Computed values

In the lab, SiO2 (α) shows a density of 2.6 g/cm³. With GGA-PBEsol, we obtain for SiO2 (I-4) a density of 2.057 g/cm³, a mean distance to the nearest neighbour of 1.617 Å, a lattice constant a of 8.780 Å, a lattice constant c of 5.035 Å and a mean distance from Si to its 4 nearest neighbours of 1.619 Å.